## monoclinic NbYO4 (P2_1), (100) surface, 15.3 Å film
SevenNet-l3i5 (machine-learned potential) results
surface energy: 0.86 J/m²

## Na3LiH4 (Pm-3m)
vdW-DF-cx results
incompressibility: 23 GPa

## Hf6CN5 (C2/m)
PET-OMat-S (machine-learned potential) results
remark: without LO-TO splitting
highest Γ-point phonon frequency: 617 cm-1

## monoclinic NiCo2Si6 (C2/m), neutral H interstitial, 36-atom cell, from the pure elements
PBE results
formation enthalpy: 0.96 eV

## Si, substitutional As atom, 1 in 32
PBE results
energy of substitution: 0.48 eV

## SiTe2, substitutional In on the Si site in a sheet, 25% In
PBE results
DOS near EF (about ±0.4 eV): 0.458 states/eV per atom

## orthorhombic Ni2CoFe (Pmm2), (110) surface, 4.1 Å film
PET-OMat-S (machine-learned potential) results
surface energy: 2.01 J/m²

## GeSiO4 (Cmmm), (100) surface, 12.3 Å film
WC results
calculated direct band gap: 2.779 eV